Formula  Space group  Case  experimental value  Theory  Remark  Result
rhombohedral InGaMgO₄  R3m  -  -  r2SCAN meta-GGA  -  calculated widest gap near the Fermi level 2.763 eV; calculated gap between filled and empty levels 2.763 eV
beta-Co  -  (111) surface, slab thickness = 10.0 Å  Co (Fm-3m): mean surface energy = 2.282 J/m² (high temperature, near melting point)  MEAM (force field)  -  surface energy 1.92 J/m²
monoclinic Ga₃AlN₃P  Cm  -  -  r2SCAN+rVV10  -  mean electron mass 0.19 electron masses
ε-Ti₂N  -  (100) surface, slab thickness = 12.4 Å  -  WC  doubtful: it includes the strain energy of another functional's geometry  surface energy 3.29 J/m²
hexagonal TaGe₂  P6₂22  (0001) surface, slab thickness = 9.0 Å  -  DFT (PBE)  -  work function 4.18 eV
orthorhombic Co₂Pd  Immm  (001) surface, slab thickness = 11.9 Å  -  MEAM (force field)  -  surface energy 2.11 J/m²
hexagonal MoNbSe₄  P6̄m2  W_Mo defect, substitution level 1/4  -  optB88-vdW  doubtful: it includes the strain energy of another functional's geometry  substitution energy 0.34 eV
rhombohedral ordered In₀.₆Al₀.₄P  R3m  (112̄0) surface, slab thickness = 6.1 Å  -  PET-OMAD-S (machine-learned potential)  -  surface energy 0.82 J/m²